the gas-phase dissociative electron attachment e⁻ + AlCl3 → AlCl2 + Cl⁻ | CCSD(T)//ωB97X-D3(BJ) (remark: not checked against measurements) | 0 K thermochemical limit for the reaction: 1.44 eV
hydrogen interstitial defect in a-In-Ga-O, In/Ga = 2/1, 180-atom sample no. 6 | HSE06 (relaxed in HSE06) + transition-state theory with r²SCAN prefactors (remark: a learned potential made the glass; the activation energy is too high, to judge by measurements) | base-10 logarithm of the defect diffusivity in cm²/s at 100 °C in the +1 charge state: -20.1 | base-10 logarithm of the defect diffusivity in cm²/s at 200 °C in the +1 charge state: -16.1 | base-10 logarithm of the defect diffusivity in cm²/s at 300 °C in the +1 charge state: -13.5 | base-10 logarithm of the defect diffusivity in cm²/s at 400 °C in the +1 charge state: -11.6
a single Ta adatom on Ti(0001), unreacted with the surface | r²SCAN+rVV10 (remark: this method missed its lab check; the slab's magnetism may be an artefact) | energy required to remove the adatom from the surface to vacuum as a free atom: 5.95 eV
a shorted capacitor of wurtzite Al0.67Sc0.33N (0001) between Si-ended CoSi2(111) electrodes, 8 cation planes thick, ordered alloy with zigzag chains of the rarer cation, fluorite-type CoSi2 strained to fit the film, abrupt single-domain model | PBEsol with a finer k-mesh on r²SCAN+rVV10 geometries (remark: the same calculation in HSE06 missed its lab check; an electrode reconstructed) | n-type SBH (polarization away from the interface): 0.70 eV | n-type Schottky barrier with polarisation pointing towards the interface: 0.86 eV | EF − EV at the interface that the polarisation points away from: 2.13 eV | hole barrier Φh at the interface with positive bound polarization charge: 1.97 eV
monoclinic (P21/c) Hf0.5Zr0.5O2 with Ga on 6.25% of the cation sites and compensating vacancies on 1.56% of the O sites, clamped to the polar phase's (001) plane at -3% biaxial strain, in its own lowest orientation, one quasi-random Hf15Zr15Ga2O63 cell | DFT-PBEsol (remark: not checked against measurements) | relative energy (polar Pca2_1 film = 0): -45.1 meV per formula unit
the second intermediate in the aqueous cleavage of the In-O bond of In(OH)2(H2O)-OSn(OH)3 (a cluster model of an oxide of In, Ga, Zn or Sn, such as IGZO or ITO) by H2O2 (keeping its O-O bond), 3 further explicit waters, etchant at 1 mol/L, a path on which the metal first binds the new group; at this point: with the bond whole and a new group other than water on the metal | B3LYP-D4/C-PCM | internuclear distance of the scissile In–O bond to the leaving group: 2.185 Å
single Cr atom on free-standing ML 1H-WS₂ with one empty S column, where it lands, in a periodic sheet of 79 atoms | r²SCAN+rVV10 | E_HOMO vs. vacuum level on the side with the atom: -4.93 eV | LUMO energy relative to the vacuum level on the atom's side: -4.24 eV
gas-phase bond fission of SnHBr₂ yielding SnHBr + Br | r²SCAN-D4//ωB97X-D3(BJ) (remark: not checked against measurements) | BDE at 0 K: 2.16 eV
gaseous Te(NCO)2, name: bis(isocyanato)tellurium | ωB97M-V//ωB97X-D3(BJ) | cation energy change on optimisation from the neutral molecule's geometry: -0.32 eV | anion relaxation energy (E_relaxed − E_neutral geometry): -1.73 eV
wurtzite AlN, P_N, charge +1, 1 unpaired electron, no free-carrier scattering, averaged over directions | r²SCAN + T-matrix and Boltzmann transport (remark: this method missed its lab check on dopants that give free carriers; the defect's scattering is probably a little low; leaves out scattering by the defect's spin or reorientation) | defect concentration for a 10% reduction in lattice thermal conductivity at 300 K: 2e+18 per cm³ | defect concentration for a 50% reduction in lattice thermal conductivity at 300 K: 3.5e+19 per cm³
gaseous [In(OEt)3]2 | PBE0-D3(BJ) | dipole moment of the molecule, μ: 0.01 D | orbital energy of the HOMO: -7.26 eV | calculated HOMO-LUMO energy gap: 6.05 eV | E_ZPVE: 1104.4 kJ/mol | S°_298: 818 J/(mol K) | harmonic vibrational frequency of the most intense IR band: 1146 cm-1
gaseous Al(OAc)3, name: tris(acetato)aluminium | B2GP-PLYP-D3(BJ)//ωB97X-D3(BJ) (remark: not checked against measurements) | adiabatic ionization energy (rearranged cation): 9.67 eV
amorphous In-Ga-Zn-O (In:Ga:Zn = 2:1:2), O atom (bonded to 1 In and 2 Ga; to 2 In and 2 Ga without the defect; 1.99 Å from the defect) at an O vacancy holding one H (charge +1; as H on metal; the missing O was bonded to 1 In and 2 Ga; nearest metals Ga at 2.1 Å, Ga at 2.4 Å, In at 2.7 Å, Zn at 3.2 Å and Zn at 3.2 Å) | HSE06 on r²SCAN geometries (remark: such values missed their lab check; a learned potential made the glass) | ¹⁷O quadrupolar coupling constant C_Q: 4.08 MHz
ligand-exchange pathway from TaCl₅ + Si₂H₆ to TaHCl₄ + SiH₃SiH₂Cl in the gas phase | transition-state theory with Eckart tunneling on PBE0-D3(BJ)//ωB97X-D3(BJ) (remark: not checked against measurements) | log10 of the bimolecular rate constant in cm³/(molecule·s) at 100 °C (high-pressure limit): -24.1 | log10 of the bimolecular rate constant in cm³/(molecule·s) at 200 °C (high-pressure limit): -22.0 | log10 of the bimolecular rate constant in cm³/(molecule·s) at 300 °C (high-pressure limit): -20.6 | log10 of the bimolecular rate constant in cm³/(molecule·s) at 400 °C (high-pressure limit): -19.6
the gas-phase dissociation Mo(O)EtCl → Mo(O)Et + Cl | B2GP-PLYP-D3(BJ)//ωB97X-D3(BJ) (remark: not checked against measurements; a ground state's spin is unsure) | BDE at 0 K: 4.78 eV
twin boundary on (437̄2) in hcp Ru | DFT-r2SCAN | radius of the largest sphere that contains no nucleus: 2.19 Å
fcc Ag, substitutional vanadium | DFT-PBEsol | local magnetic moment on the solute atom: 2.6 Bohr magnetons | defect-induced magnetic moment change ΔM: 3.4 Bohr magnetons
4H-SiC (P6₃mc, No. 186), Mg_Si, 4H polytype, quasi-cubic (k) Si site, charge -2, no free-carrier scattering, 1e20 defects/cm³, averaged over directions | PBEsol (partly with r²SCAN force constants) + T-matrix and Boltzmann transport (remark: the same calculation in r2SCAN missed its lab check on dopants that give free carriers) | lattice thermal conductivity κL at 300 K in the mass-only approximation for defect scattering: 419 W/m-K
Mo(CO)(NO) adsorbed on Mo(111) | rev-vdW-DF2 (remark: some starts fell apart, so it may be short-lived) | q_Bader(ads): -1.61 e | Δφ on adsorption at 1.2 nm² per adsorbate: 0.46 eV | top harmonic vibrational frequency of the adsorbed species: 1302 cm-1
H interstitial near the amorphous Al₂O₃/amorphous InGaZn₄O₇ interface, 2.1 Å into the amorphous InGaZn4O7 from interface 2, bonded to 1 O at charge +1, bonded to 1 O at charge -1 | DFT-HSE06 (remark: one site in one model; the H stays a proton, with its electrons on the stack's own atoms; its depth differs with its charge) | total spin moment in charge state -1: 0.00 Bohr magnetons | nearest-neighbour distance of the H atom (H–O), q = -1: 0.989 Å | IAO charge of the H atom, charge state -1: 0.34 e
gas-phase reaction MoOF4 + Si(CH3)(OSiH3)3 → Mo(OSi(OSiH3)3)(CH3)F4, second reactant: a molecular model of a methyl; surface modeled: a low-k organosilicate | ωB97X-D3(BJ) | change in entropy from reactants to products at 298 K and 1 bar: -185.8 J/(mol K) | ΔZPE_rxn: 6.3 kJ/mol
bare TiN(100) versus amorphous Al₂O₃ with 7.2 OH per nm², initial uptake of tricarbonyl(cycloheptatriene)molybdenum after the inhibitor acetic acid (100 Pa; a full layer wherever it stays), precursor at 10 Pa | transition-state theory on rev-vdW-DF2//r²SCAN+rVV10 (no better than guessing on published processes) (remark: this method missed its lab check on sticking probabilities; first steps on ideal surfaces, not a film's selectivity; one patch of a glass that a learned potential made; the slab has a lower form; this approach missed its lab check on selectivity; uptake on Al2O3 is rough; uptake on TiN(100) may be too low) | orders of magnitude in uptake-rate ratio, TiN(100) over Al₂O₃, at 150 °C: -31.6 | orders of magnitude in uptake-rate ratio, TiN(100) over Al₂O₃, at 250 °C: -26.1 | orders of magnitude in uptake-rate ratio, TiN(100) over Al₂O₃, at 350 °C: -22.3
gaseous MoCp2H, name: bis(cyclopentadienyl)hydridomolybdenum | ωB97M-V//ωB97X-D3(BJ) | cation energy change on optimisation from the neutral molecule's geometry: -0.18 eV | anion relaxation energy (E_relaxed − E_neutral geometry): -0.03 eV
the reaction SiHCl* → SiCl* + H* on Si-terminated ZrSi2(021) (axes c < a < b) | harmonic transition-state theory on rev-vdW-DF2 (remark: this method missed its lab check on barriers; the barrier may be too low, as DFT didn't follow the whole path) | log₁₀ of the forward rate constant kf (s⁻¹) at 200 °C: 11.9 | log₁₀ of the forward rate constant kf (s⁻¹) at 300 °C: 12.0 | log₁₀ of the forward rate constant kf (s⁻¹) at 400 °C: 12.1 | common logarithm of the rate constant of the back reaction in s⁻¹ per site, at 300 °C and unit coverages: 6.4
P42/mnm phase of SnO₂ containing 1.7×10²¹ bromine atoms per cm³ in place of 3.12% of its oxygen atoms, periodic array of neutral dopants, at the undoped r2SCAN lattice, site symmetry m, no spin-orbit coupling | DFT-r2SCAN (remark: the same calculation in HSE06 missed its lab check; another form is close in energy, and other methods may prefer it) | Fermi level position with respect to the valence band edge (EF − Ev): 3.332 eV | shift of the absorption edge to higher energy: 1.782 eV | electron optical effective mass: 0.473 m₀ | Drude plasma frequency: 2.24 eV
gas-phase reaction MoOBr2 → MoBr2 + O | a collision-limit estimate on ωB97M-V//PBE0-D3(BJ) with Lindemann falloff (remark: not checked against measurements) | log10 of the upper limit to the rate constant in s⁻¹ at 300 °C in 100 Pa of N₂: -42.8
gaseous TeF⁺, triplet, cation of: tellurium monofluoride | ωB97X-D3(BJ) | Te partial atomic charge (Hirshfeld): 1.07 e | F partial atomic charge (Hirshfeld): -0.07 e | Hirshfeld spin population on the Te atom: 1.84 | Hirshfeld spin population on the F atom: 0.16
amorphous InGaZnO₄ generated with a cooling rate of 270 K/ps, Ga atom (bonded to 5 O at 1.82 to 2.09 Å), defect-free, quenched sample 2 | DFT-r2SCAN (remark: such values missed their lab check; a learned potential made the glass) | C_Q(⁷¹Ga): -10.8 MHz | quadrupolar asymmetry: 0.71
LaZn4 (Cmcm), r2SCAN structure, axes c < a < b | HSE06 + Boltzmann transport with a constant mean free path (remark: the same calculation in r2SCAN missed its lab check) | weak-field ordinary Hall coefficient at 295 K with the magnetic field along the a axis: 1.62 ×10⁻¹⁰ m³/C | normal Hall coefficient at 295 K (low field along b, negative for n-type conduction): -1.02 ×10⁻¹⁰ m³/C | normal Hall coefficient at 295 K in a weak magnetic field parallel to c (negative for n-type conduction): -0.706 ×10⁻¹⁰ m³/C | ordinary Hall coefficient R0 in the weak-field limit at 295 K, averaged over directions (negative for electron-like carriers): -0.032 ×10⁻¹⁰ m³/C
C (Fd-3m), N on C's site next to interstitial H, charge 0, C3v symmetry | DFT-r2SCAN | d(H–C) at the defect: 1.037 Å | d(N–H) at the defect: 1.296 Å | total spin moment m_spin: 0 Bohr magnetons
a Si dangling bond (backed by three C) with added H near the interface of Al2O3 on 4H-SiC(0001), 0.9 Å into the 4H-SiC from interface 1, the Si face, (0001), of 4H-SiC against Al2O3 | DFT-HSE06 (remark: one site in one model; a lower structure may be missing; this method missed its lab check) | ΔE_rxn of passivation by atom exchange with molecular H₂ (< 0 if exothermic, mid-gap Fermi level in 4H-SiC): -1.39 eV
Ir (Fm3̄m, No. 225), suspended (111)-oriented film, 0.67 nm in thickness,, 3 atomic layers, with 7.8 F atoms/nm² adsorbed in an ordered layer on the top face, 300 K, current along [10-1] | PBEsol on rescaled r²SCAN geometries (remark: not checked against measurements) | ballistic Landauer conductance per width: 13.5 G₀/nm | area-specific ballistic conductance G_bal/A: 1.57 ×10¹⁵ S/m² | per-area ballistic conductance ratio (G/A)/(G/A)_bulk: 0.768 | conductivity normalised by its bulk value at the same constant τ: 0.569 | G_bal/G_bal,clean along the same crystal direction: 0.736